Calculated properties

crystal, symmetry, functional, CBM effective mass [m_e]
Cs2Pb2I2Cl3Br, Amm2, r²SCAN, 0.21